amorphous SiO<sub>2</sub> surface bearing 4.1 OH groups per nm², reaction [C2H3O2]* + HfCp(NMe2)3 → NMe2* + [C2H3O2]Hf(C5H5)(NMe2)2 (HfCp(NMe2)3 = (cyclopentadienyl)tris(dimethylamido)hafnium) at a full inhibitor layer of acetic acid (bound by AcOH + OH* → C2H3O2* + H2O; 3.4 per nm²), 1.45 nm² supercell, gas pressure 10 Pa; transition-state theory on rev-vdW-DF2//r2SCAN+rVV10 (remark: not checked against measurements; an unconfirmed saddle; one patch of a glass that a learned potential made; the separated products may be too high; the slab has a lower form; with estimated vibrations); log10 of the net rate per site in s⁻¹ at 150 °C, ignoring competing reactions -11.6; log10 of the net rate per site in s⁻¹ at 250 °C, ignoring competing reactions -10.3; log10 of the net rate per site in s⁻¹ at 350 °C, ignoring competing reactions -9.5